Simulation summary

formula  symmetry  case  method  remark  result  measured
boron monophosphide  P6_3/mmc, no. 194  sheet, 1 layer thick  DFT (LDA)  -  electron affinity 4.46 eV  -
hexagonal close-packed elemental ruthenium  -  (10-10) surface, 11.8 Å thin film  DFT-PBEsol  -  calculated band gap 0.00 eV  bulk Ru (hexagonal, P63/mmc): band gap = 0 eV (a metal, no gap)
MgS3TeZn3  P3m1, no. 156  Te-site Sb (Sb_Te), substituted fraction x = 1/4  r²SCAN+D3(BJ)-ATM  doubtful: the moment doesn't fit the electron count, so bands are partly filled on this k-mesh  net spin moment of the cell 0.556 μB; largest spin moment on one atom 0.098 μB  -
Al4O8Si  C2/m, no. 12  neutral missing O atom (v_O) (next to 3 Al), 26-atom host supercell, chemical potentials taken from the elemental phases  DFT-PBEsol  -  defect formation energy 6.29 eV  -
alpha-MoB2  P6/mmm  (11-20) surface, 10.6 Å film  rev-vdW-DF2  -  density of states within about 0.2 eV of the Fermi level 0.509 states/eV per atom  -
WMoS4  Pmmn  sheet, 1 layer  DFT-PBE  -  electron affinity 3.89 eV  -
O6Si2Sn  C2, no. 5  neutral missing Sn atom (v_Sn), 36-atom host supercell, chemical potentials taken from the elemental phases  DFT-PBE  doubtful: it includes the strain energy of another functional's geometry  defect formation energy 11.41 eV  -
BaSrBi  Imm2  (100) surface, 10.3 Å film  PW91  doubtful: it includes the strain energy of another functional's geometry  surface energy 0.33 J/m²  -
fcc calcium metal  -  (110) surface, 9.8 Å thin film  PBE+D3(BJ)  -  work function 2.84 eV  Ca (Fm-3m): work function = 2.76 eV (mean of several measurements)
paraguanajuatite (dibismuth triselenide)  -  sheet, 1 layer thick  PBE+D3  -  electron affinity 5.02 eV  -
Bi3SbSe3Te3  Cm, no. 8  sheet, 2-layer  r²SCAN+D3(BJ)  -  cleavage energy 0.31 J/m²  -
lutetium orthoaluminate  R-3c, no. 167  -  HSE06@PBE  -  calculated band gap 6.86 eV  -
AlInN6Sc3Y  Pmm2, no. 25  -  PET-OMat-S (machine-learned potential)  -  volume 11.9 Å³ per atom  -
epsilon-molybdic anhydride  -  sheet, 3-layer  rVV10  -  hole mass (harmonic mean over directions) 1.211 m_e  -
hafnium monosilicide  -  (100) film, approximately 10 Å thick, with Pt on the outermost Hf sites  DFT-PBEsol  -  density of states within about 0.2 eV of the Fermi level 0.454 states/eV per atom  -
rutile iridium(IV) oxide  -  (001) surface, 6.4 Å thin film  DFT (LDA)  -  surface energy 3.18 J/m²  -
STeZn2  P3m1, no. 156  neutral interstitial H atom (H_i), 36-atom host supercell, chemical potentials taken from the elemental phases  DFT (r2SCAN)  doubtful: it includes the strain energy of another functional's geometry  defect formation energy 1.77 eV  -
I2LaO2Y  Imma, no. 74  -  r²SCAN+D3(BJ)  -  bulk modulus 33 GPa  -
Ba4Ge3In2Mg2Si  Fmm2, no. 42  -  revPBE+D3(BJ)  -  density of states within about 0.4 eV of the Fermi level 0.466 states/eV per atom  -
S2Sb2Te  -  sheet  PBEsol+D3(BJ)  -  ionization potential 5.07 eV  -
Sr2HfTiO6  I4/m  (100) surface, 11.3 Å film  DFT-PBE  -  ionization potential 6.10 eV  -
GeSi3Ti2  P2/c, no. 13  -  DFT-PBEsol  -  lattice constant a 4.819 Å; lattice constant b 8.283 Å; lattice constant c 4.919 Å; density 4.904 g/cm³; mean distance to the nearest neighbour 2.546 Å; β of the conventional cell 119.4 °  -
Al2LaO6Y  R32, no. 155  Al-site Si (Si_Al), substituted fraction x = 1/8  DFT-PBE  -  lattice constant a 5.338 Å; lattice constant c 13.03 Å; mean distance from the doped site to its 6 nearest neighbours 1.816 Å; change in volume per atom -0.804 %  -
ditantalum pentoxide  Cmmm, no. 65  (110) surface, 3.7 Å thin film  DFT-PBEsol  -  electron affinity 3.96 eV  Ta2O5 (phase not stated): electron affinity = 3.3 eV